At the BEEF-vdW level, intermetallic Hf4Zr (space group #87) (constrained to the Sc4Zr lattice) shows an average DOS within approximately ±0.2 eV of the Fermi level of 1.558 states/eV per atom.
According to PET-MAD-S 1.6 (machine-learned potential), zinc silicide (Zn3Si) (space group #25) (remark: without LO-TO splitting) has a highest optical phonon frequency at Γ of 258 cm⁻¹.